Calculated properties

Q: What does DFT-r2SCAN give for the neutral tellurium vacancy (site 3 of 5) in a sheet of Bi<sub>2</sub>Sb<sub>2</sub>SeTe<sub>5</sub> (simulation box of 20 atoms) (remark: doubtful)?
A: The electron work function is 4.7 eV.

Task: estimate the DFT-r2SCAN result for the (110) surface of L10 NiPd (space group No. 123) (9.4 Å thick layer).
Answer: electron work function 4.9 eV

Q: What does PBE+D3(BJ) give for an ultrathin sheet of W2ReS6 (space group Cm) (2L)?
A: The electron work function is 4.0 eV.

Q: What does DFT-PBE give for the (001) surface of Ru<sub>2</sub>GeSi (space group No. 4) (4.8 Å thick layer)?
A: The electron work function is 4.7 eV.

Q: What does PW91 give for substitutional phosphorus in a sheet of C (carbon) (x_P = 2.08%) (remark: doubtful)?
A: The electron work function is 4.4 eV.

Task: estimate the DFT-PBEsol result for the (100) surface of PtNiGeSi (space group No. 4) (4.9 Å thick layer).
Answer: electron work function 4.8 eV

Task: estimate the DFT-r2SCAN result for the (100) surface of WGeSi (space group No. 107) (9.9 Å thick layer).
Answer: electron work function 4.9 eV

Q: What does DFT-PBEsol give for the (100) surface of Zr4AgCu (space group C2/m) (5.7 Å film)?
A: The electron work function is 3.9 eV.